Simulation summary

Q: What does PBEsol give for CoSb$_2$Sn in R3m?
A: The density is 6.422 g/cm³, the mean NN distance is 2.523 Å, the lattice constant a is 4.226 Å, the unit cell dimension c is 21.12 Å and the Co-site bond length averaged over the 4 nearest neighbours is 2.442 Å.

Task: estimate the r²SCAN result for β-Ti3Au in Pm-3n (-2% biaxial strain in the (001) plane).
Answer: density 8.828 g/cm³, mean NN distance 2.580 Å, minimum distance from Ti to its nearest neighbors 2.476 Å, longest Ti–neighbour distance in the first coordination sphere 3.130 Å and strain perpendicular to the (001) plane 1.348 %

Q: What does PBEsol give for CsF$_2$K in P4/mmm?
A: The density is 3.751 g/cm³, the mean NN distance is 2.847 Å, the lattice constant a is 4.041 Å, the unit cell dimension c is 5.693 Å and the K-site bond length averaged over the 6 nearest neighbours is 2.854 Å.

Q: What does PBEsol give for CoFeMn in I4mm (-1% axial strain in the [100] direction)?
A: The density is 8.516 g/cm³, the mean NN distance is 2.415 Å, the minimum distance from Co to its nearest neighbors is 2.407 Å, the longest Co–neighbour distance in the first coordination sphere is 2.431 Å and the average lateral strain is 0.393 %.